Crystal, Space group, System, Theory, Remark, Energy of substitution [eV]
double perovskite MgBa2TeO6, -, "Rb substitutional on Ba (Rb_{Ba}), 1 out of 8", rev-vdW-DF2, doubtful: it includes the strain energy of another functional's geometry, 4.62
Y4CoCu3 intermetallic, Pmm2, "Ni substitutional on Co (Ni_{Co}), 1 out of 4", GGA-PBEsol, -, -0.58